## calcium cadmium tin oxide Ca$_7$CdSn$_{16}$O$_{40}$ (Fmm2, no. 42)
DFT-HSE06 results
volume per atom: 14.2 Å³/atom

## Re-Rh-Pt compound Re$_2$RhPt$_8$ (C2/m, no. 12)
DFT-r2SCAN results
bulk modulus K: 289 GPa